Calculated properties

We ran DFT (r2SCAN) on cubic TaPd₃ in Pm-3m (lattice fixed to that of TaRh₃) and found that its wavenumber of the lowest-lying optical phonon at the Brillouin zone centre (negative if imaginary) is 126.6 cm-1.